HSE06+D3 run on SrAl2Bi2 in R-3m finished: formation energy from the elements = -0.3 eV atom⁻¹
r2SCAN meta-GGA run on triclinic Pd2Pt8As3Se5(10-2) slab in #1 finished: specific surface energy = 0.8 J/m²
r2SCAN meta-GGA run on triclinic cesium vanadium selenide (Cs5V2Se6) in #1 finished: ρ = 3.74 g/cm3, energy relative to competing phases = 15 meV per atom, E_coh = 3.42 eV atom⁻¹
r2SCAN+U with the gap of HSE06, with independent particles run on CuPdO3 in C2/m finished: film extinction coefficient at 248 nm = 2.30, index of refraction of the film at 248 nm = 2.46
r2SCAN0 run on monoclinic Y2AlTe2I5 in #12 finished: calculated direct band gap = 3.96 eV, ρ = 4.31 g/cm3, energy relative to competing phases = 34 meV per atom
r2SCAN+rVV10 run on trigonal WMo2Se2S4(10-15) slab in #156 (remark: may be polar) finished: specific surface energy = 1.2 J/m²
r2SCAN meta-GGA run on cubic Sc-Hf-Cu compound ScHfCu2(100) slab in #225 finished: specific surface energy = 2.0 J/m²
r2SCAN, of the electrons alone, at long wavelengths run on α-GeTe in R3m finished: double refraction = 0.746, optical index n = 6.072 [measured: refractive index 6 (polycrystal, 298 K, zero-frequency limit, electronic part only)]
r2SCAN, Reuss's bound at 300 K run on Mn2TiO6 in P42/mnm finished: Reuss bulk modulus KR at room temperature (r2SCAN) = 234.5 GPa
r2SCAN meta-GGA run on orthorhombic In3GeO6 in #36 finished: shear modulus μ = 46 GPa, Young's modulus = 124 GPa
r2SCAN meta-GGA run on tetragonal Nb-Cu-Cd compound Nb8CuCd in #99 finished: shear modulus μ = 32 GPa, Young's modulus = 91 GPa
r2SCAN+U run on rhombohedral copper beryllium cobalt oxide (CuBe4CoO6) in #160 finished: shear modulus μ = 115 GPa, Young's modulus = 294 GPa